DFT results

At the r2SCAN+rVV10 level, C18H32N8O6PtS4 (space group P-1) shows a ΔE$_f$ of -0.28 eV/atom. According to r2SCAN+rVV10, Y8As3Te4Se (space group R-3m) has a ΔE$_f$ of -1.79 eV/atom. According to r2SCAN+rVV10, trigonal InYBaBr$_6$ (space group #163) has a ΔE$_f$ of -1.90 eV/atom. At the r2SCAN+rVV10 level, monoclinic AcSeS (space group #14) shows a ΔE$_f$ of -2.16 eV/atom. According to DFT-r2SCAN, monoclinic Mn$_2$NiSr$_8$N$_8$ (space group #12) has a ΔE$_f$ of -0.84 eV/atom. At the DFT-r2SCAN level, Cs3SrPu2O9 (space group Cm) shows a ΔE$_f$ of -2.49 eV/atom. At the r2SCAN+rVV10 level, USn2S5 (space group C2/c) shows a ΔE$_f$ of -0.82 eV/atom. At the r2SCAN+rVV10 level, monoclinic C$_{14}$H$_8$ClCuN$_4$ (space group #13) shows a ΔE$_f$ of -0.01 eV/atom. According to r2SCAN+rVV10, triclinic C$_{18}$H$_{42}$N$_4$O$_4$ (space group #2) has a ΔE$_f$ of -0.33 eV/atom. According to DFT-r2SCAN, orthorhombic BaH$_2$P$_2$O$_6$·2H$_2$O (space group #20) has a ΔE$_f$ of -1.79 eV/atom. At the DFT-r2SCAN level, Chevrel-phase Mo$_6$NdSe$_8$ shows a ΔE$_f$ of -0.86 eV/atom. At the DFT-r2SCAN level, Eu5(BO3)3F (space group Pnma) shows a ΔE$_f$ of -3.12 eV/atom. According to r2SCAN+rVV10, rhombohedral CeLa$_3$Rb$_3$S$_8$ (space group #166) has a ΔE$_f$ of -2.14 eV/atom. At the DFT-r2SCAN level, monoclinic Ga$_2$InAg$_2$ (space group #12) shows a ΔE$_f$ of 0.06 eV/atom. At the DFT-r2SCAN level, La3Au7Ge4 (space group C2/m) shows a ΔE$_f$ of -0.66 eV/atom. At the DFT-r2SCAN level, hexagonal AuTh$_2$Si$_3$ (space group #187) shows a ΔE$_f$ of -0.80 eV/atom.